Simulation summary

PtCuAg2 (R3m) was studied in r²SCAN, where its shear elastic modulus equals 49.0 GPa, its Young's modulus of elasticity equals 133 GPa, its Poisson ratio equals 0.35, its density equals 12.9 g/cm³, its bulk modulus (K) equals 150 GPa and its universal anisotropy factor AU equals 1.2.
Within r2SCAN+rVV10, Y4SnS2 (Cmcm) is found to have a shear elastic modulus of 40.8 GPa, a Young's modulus of elasticity of 105 GPa, a Poisson ratio of 0.28, a density of 5.15 g/cm³, a bulk modulus (K) of 80.2 GPa and a universal anisotropy factor AU of 0.69.
Y2MgNi2 (Cmmm) was studied in r²SCAN, where its shear elastic modulus equals 28.8 GPa, its Young's modulus of elasticity equals 75.3 GPa, its Poisson ratio equals 0.31, its density equals 5.09 g/cm³, its bulk modulus (K) equals 65.1 GPa and its universal anisotropy factor AU equals 0.57.
Within r2SCAN+U, Sr6FeTi3O14 (P4mm) is found to have a shear elastic modulus of 89.2 GPa, a Young's modulus of elasticity of 223 GPa, a Poisson ratio of 0.25, a density of 5.12 g/cm³, a bulk modulus (K) of 150 GPa and a universal anisotropy factor AU of 0.04.
Within r²SCAN, K3CuO2 (P41212) is found to have a shear elastic modulus of 15.4 GPa, a Young's modulus of elasticity of 40.0 GPa, a Poisson ratio of 0.30, a density of 2.93 g/cm³, a bulk modulus (K) of 32.7 GPa and a universal anisotropy factor AU of 0.15.
When Rb3Sb (cubic) is measured, the density is 3.64 g/cm³ (X-ray density). Within r2SCAN+rVV10, Na3As-type Rb3Sb is found to have a shear elastic modulus of 6.0 GPa, a Young's modulus of elasticity of 15.4 GPa, a Poisson ratio of 0.29, a density of 3.28 g/cm³, a bulk modulus (K) of 12.0 GPa and a universal anisotropy factor AU of 0.90.
Ti3Ta3Si4 (Amm2) was studied in r²SCAN, where its shear elastic modulus equals 124 GPa, its Young's modulus of elasticity equals 305 GPa, its Poisson ratio equals 0.23, its density equals 8.67 g/cm³, its bulk modulus (K) equals 186 GPa and its universal anisotropy factor AU equals 0.19.
Within r²SCAN, Sc3ZrBi2 (P-4m2) is found to have a shear elastic modulus of 36.1 GPa, a Young's modulus of elasticity of 93.2 GPa, a Poisson ratio of 0.29, a density of 7.28 g/cm³, a bulk modulus (K) of 74.4 GPa and a universal anisotropy factor AU of 0.60.
Li3HoSb2 (P-3m1) was studied in r²SCAN, where its shear elastic modulus equals 37.3 GPa, its Young's modulus of elasticity equals 88.7 GPa, its Poisson ratio equals 0.19, its density equals 5.64 g/cm³, its bulk modulus (K) equals 47.4 GPa and its universal anisotropy factor AU equals 0.79.
Within r²SCAN, Li12Mg3Si4 (I-43d) is found to have a shear elastic modulus of 37.4 GPa, a Young's modulus of elasticity of 84.9 GPa, a Poisson ratio of 0.13, a density of 1.47 g/cm³, a bulk modulus (K) of 38.7 GPa and a universal anisotropy factor AU of 0.13.
Ti2Co3Ir3 (Pmmm) was studied in r²SCAN, where its shear elastic modulus equals 127 GPa, its Young's modulus of elasticity equals 318 GPa, its Poisson ratio equals 0.26, its density equals 13.4 g/cm³, its bulk modulus (K) equals 218 GPa and its universal anisotropy factor AU equals 0.74.
ZnCr2O(PO4)2 (Pnma) was studied in r2SCAN+U, where its shear elastic modulus equals 49.7 GPa, its Young's modulus of elasticity equals 127 GPa, its Poisson ratio equals 0.28, its density equals 4.02 g/cm³, its bulk modulus (K) equals 76.1 GPa and its universal anisotropy factor AU equals 2.1.
Within r²SCAN, ZnTi4N3 (P63/mmc) is found to have a shear elastic modulus of 125 GPa, a Young's modulus of elasticity of 310 GPa, a Poisson ratio of 0.24, a density of 5.53 g/cm³, a bulk modulus (K) of 200 GPa and a universal anisotropy factor AU of 0.15.
PtTeSe4 (C2/m) was studied in r2SCAN+rVV10, where its shear elastic modulus equals 16.3 GPa, its Young's modulus of elasticity equals 42.4 GPa, its Poisson ratio equals 0.30, its density equals 7.15 g/cm³, its bulk modulus (K) equals 31.1 GPa and its universal anisotropy factor AU equals 2.1.
Ca2MgZn6 (P-3m1) was studied in r²SCAN, where its shear elastic modulus equals 16.9 GPa, its Young's modulus of elasticity equals 45.7 GPa, its Poisson ratio equals 0.35, its density equals 4.69 g/cm³, its bulk modulus (K) equals 52.2 GPa and its universal anisotropy factor AU equals 3.8.
VAl5 (P6322) was studied in r²SCAN, where its shear elastic modulus equals 73.2 GPa, its Young's modulus of elasticity equals 178 GPa, its Poisson ratio equals 0.22, its density equals 3.41 g/cm³, its bulk modulus (K) equals 104 GPa and its universal anisotropy factor AU equals 0.05.